DFT results

With DFT-r2SCAN, we obtain for low-temperature argyrodite Ag9GaSe6 a mean atoms-in-molecules (AIM) basin volume for Ag of 19.9 Å^3, a mean atoms-in-molecules (AIM) basin volume for Ga of 13.8 Å^3 and a mean atoms-in-molecules (AIM) basin volume for Se of 26.2 Å^3. With DFT-r2SCAN, we obtain for the Sr-Ca-Rh compound SrCa2Rh in Cmcm a mean atoms-in-molecules (AIM) basin volume for Sr of 27.0 Å^3, a mean atoms-in-molecules (AIM) basin volume for Ca of 24.2 Å^3 and a mean atoms-in-molecules (AIM) basin volume for Rh of 53.0 Å^3. Calculations on the Mo-Zn-Al compound MoZn5Al8 in I-4m2 with DFT-r2SCAN yield a mean atoms-in-molecules (AIM) basin volume for Mo of 30.0 Å^3, a mean atoms-in-molecules (AIM) basin volume for Zn of 18.4 Å^3 and a mean atoms-in-molecules (AIM) basin volume for Al of 13.1 Å^3. Calculations on scandium platinum silicide (ScPtSi) in P-62m with DFT-r2SCAN yield a mean atoms-in-molecules (AIM) basin volume for Sc of 10.5 Å^3, a mean atoms-in-molecules (AIM) basin volume for Pt of 22.5 Å^3 and a mean atoms-in-molecules (AIM) basin volume for Si of 15.6 Å^3.